First-principles data

[r²SCAN shifted to the HSE06 gap] ZrTiIr2Sb2 (No. 6): refractive index at long wavelengths = 3.73, electronic permittivity = 14.0, refractive index at 589 nm = 4.38, birefringence at long wavelengths = 0.008, birefringence at 589 nm = 0.025, onset of direct absorption at 1 per μm = 2.41 eV
[r2SCAN] VMnCo2 (No. 225): magnetisation = 1.45 T, spin polarisation at Fermi level = 74 %
[r2SCAN] TiMoP2 (No. 164): quadrupole coupling size (Mo) = 3.36 MHz, highest NQR line (Mo) = 1.01 MHz, field gradient Vzz (P) = -1.60 ×10²¹ V/m², field gradient's asymmetry (P) = 0.00
[r2SCAN] Ti2SiSb3 (No. 115): electrons per atom (filled shells, Sb 5p) = 3.4, band centre from the Fermi level (filled shells, Sb 5p) = -3.45 eV